Calculated properties

formula, space group, case, theory, lattice constant a [Å], density [g/cm³], mean distance to the nearest neighbour [Å], shortest distance from As to its first shell of neighbours [Å], longest distance from As to its first shell of neighbours [Å], change in volume [%]
cubic AsNa6O8P, "P23, #195", at 5 GPa, DFT (r2SCAN), 5.814, 3.142, 1.846, 1.693, 1.693, -7.018